{"compound": "AuPd14Mg", "space_group": "Amm2", "method": "r²SCAN", "occupation n_4d per Pd atom": 9.3, "occupied Pd 4d band center relative to the Fermi level [eV]": -2.49, "occupation n_5d per Au atom": 9.7, "occupied Au 5d band center relative to the Fermi level [eV]": -4.37}
{"compound": "Sn12Pt11Sr6", "space_group": "Ibam", "method": "r²SCAN", "occupation n_5d per Pt atom": 9.2, "occupied Pt 5d band center relative to the Fermi level [eV]": -3.47, "occupation n_5s per Sn atom": 1.5, "occupied Sn 5s band center relative to the Fermi level [eV]": -7.67, "occupation n_5p per Sn atom": 2.9, "occupied Sn 5p band center relative to the Fermi level [eV]": -3.25}
{"compound": "Ag2Na3Br5", "space_group": "I4/mmm", "method": "r2SCAN+rVV10", "occupation n_4d per Ag atom": 9.9, "occupied Ag 4d band centre relative to the VBM [eV]": -2.43, "occupation n_4p per Br atom": 5.7, "occupied Br 4p band centre relative to the VBM [eV]": -2.65}
{"compound": "YGdO2Br2", "space_group": "P4mm", "method": "r2SCAN+rVV10", "occupation n_5d per Gd atom": 1.3, "occupied Gd 5d band centre relative to the VBM [eV]": -2.44, "occupation n_4f per Gd atom": 7.1, "occupied Gd 4f band centre relative to the VBM [eV]": -2.60, "occupation n_4d per Y atom": 1.2, "occupied Y 4d band centre relative to the VBM [eV]": -2.43}
{"compound": "NbO5P", "space_group": "Cc", "method": "r²SCAN", "occupation n_4d per Nb atom": 2.5, "occupied Nb 4d band centre relative to the VBM [eV]": -3.63, "occupation n_3p per P atom": 1.0, "occupied P 3p band centre relative to the VBM [eV]": -5.18, "occupation n_2p per O atom": 4.9, "occupied O 2p band centre relative to the VBM [eV]": -2.58}
{"compound": "Sn2P5O15", "space_group": "Pc", "method": "r²SCAN", "occupation n_2p per O atom": 4.8, "occupied O 2p band centre relative to the VBM [eV]": -4.73}
{"compound": "Ir4Cu3CaO12", "space_group": "Im-3", "method": "r²SCAN", "occupation n_3d per Cu atom": 9.2, "occupied Cu 3d band center relative to the Fermi level [eV]": -2.96, "occupation n_5d per Ir atom": 6.8, "occupied Ir 5d band center relative to the Fermi level [eV]": -3.63, "occupation n_2p per O atom": 5.0, "occupied O 2p band center relative to the Fermi level [eV]": -5.06}
{"compound": "C14H16O8S", "space_group": "P21", "method": "r2SCAN+rVV10", "occupation n_3p per S atom": 1.4, "occupied S 3p band centre relative to the VBM [eV]": -6.79}
{"compound": "TaTi4N4", "space_group": "I4/m", "method": "r²SCAN", "occupation n_3d per Ti atom": 2.6, "occupied Ti 3d band center relative to the Fermi level [eV]": -3.31, "occupation n_5d per Ta atom": 3.6, "occupied Ta 5d band center relative to the Fermi level [eV]": -3.10, "occupation n_2p per N atom": 4.2, "occupied N 2p band center relative to the Fermi level [eV]": -5.62}
{"compound": "ScBa2O3F", "space_group": "I4mm", "method": "r²SCAN", "occupation n_5p per Ba atom": 5.9, "occupied Ba 5p band centre relative to the VBM [eV]": -10.87, "occupation n_3d per Sc atom": 1.3, "occupied Sc 3d band centre relative to the VBM [eV]": -1.85, "occupation n_2p per O atom": 5.2, "occupied O 2p band centre relative to the VBM [eV]": -1.24}
{"compound": "RbFeZrS3", "space_group": "Cmcm", "method": "r²SCAN", "occupation n_4p per Rb atom": 6.0, "occupied Rb 4p band center relative to the Fermi level [eV]": -11.99, "occupation n_3d per Fe atom": 6.6, "occupied Fe 3d band center relative to the Fermi level [eV]": -2.91, "occupation n_4d per Zr atom": 2.8, "occupation n_3p per S atom": 4.8}
{"compound": "LaSnS", "space_group": "P4/nmm", "method": "r2SCAN+rVV10", "occupation n_5d per La atom": 1.9, "occupation n_4f per La atom": 0.2, "occupied La 4f band center relative to the Fermi level [eV]": -2.15, "occupation n_5s per Sn atom": 1.4, "occupied Sn 5s band center relative to the Fermi level [eV]": -7.03, "occupation n_5p per Sn atom": 2.7}
{"compound": "CuRuHfSc", "space_group": "P4mm", "method": "r²SCAN", "occupation n_3d per Sc atom": 1.8, "occupied Sc 3d band center relative to the Fermi level [eV]": -2.08, "occupation n_5d per Hf atom": 3.0, "occupied Hf 5d band center relative to the Fermi level [eV]": -2.74, "occupation n_4d per Ru atom": 7.4, "occupied Ru 4d band center relative to the Fermi level [eV]": -2.55}
{"compound": "YPd4Au8", "space_group": "I4/mmm", "method": "r²SCAN", "occupation n_4d per Y atom": 1.8, "occupied Y 4d band center relative to the Fermi level [eV]": -3.48, "occupation n_4d per Pd atom": 9.4, "occupied Pd 4d band center relative to the Fermi level [eV]": -2.55, "occupation n_5d per Au atom": 9.7, "occupied Au 5d band center relative to the Fermi level [eV]": -4.16}
{"compound": "Sn2PaCuS5", "space_group": "Cmc21", "method": "r2SCAN+rVV10", "occupation n_3d per Cu atom": 9.6, "occupied Cu 3d band centre relative to the VBM [eV]": -2.32, "occupation n_6d per Pa atom": 2.8, "occupation n_5f per Pa atom": 1.7, "occupied Pa 5f band centre relative to the VBM [eV]": -2.24, "occupation n_5s per Sn atom": 1.8}
{"compound": "AgSrP2O7", "space_group": "P21/c", "method": "r²SCAN", "occupation n_4d per Ag atom": 9.4, "occupied Ag 4d band centre relative to the VBM [eV]": -2.75, "occupation n_3p per P atom": 1.1, "occupied P 3p band centre relative to the VBM [eV]": -5.68, "occupation n_2p per O atom": 5.0, "occupied O 2p band centre relative to the VBM [eV]": -3.35}